Simulation summary

formula, space group, functional, result
Tl₂MnVCl₆, "Fm-3m, no. 225", DFT (r2SCAN), formation energy -1.48 eV per atom
Li₇O₂N, "Immm, no. 71", DFT (PBE), net magnetic moment μ 0.00 μB per atom
NiMn₂O₄, "Imma, no. 74", r2SCAN+rVV10, computed band-gap energy 0.43 eV
EuZrN₂, "R-3m, no. 166", DFT (r2SCAN), density 8.10 g/cc; energy above the lowest-energy combination of other phases -146 meV per atom; cohesive energy per atom 6.09 eV per atom; electronic density of states at the Fermi level N(EF) 0.58 per eV per atom
P₂NCl₇, "C2/m, no. 12", r2SCAN+D4, average volume per atom 27.4 Å3/atom
URuSi, Pnma, DFT (r2SCAN), density 11.39 g/cc; cohesive energy per atom 6.08 eV per atom; electronic density of states at the Fermi level N(EF) 0.741 per eV per atom
Li₂Mn₃CrO₈, "C2/m, no. 12", r2SCAN+U, average volume per atom 10.0 Å3/atom
CsRbO, "Imma, no. 74", DFT (r2SCAN), average volume per atom 33.3 Å3/atom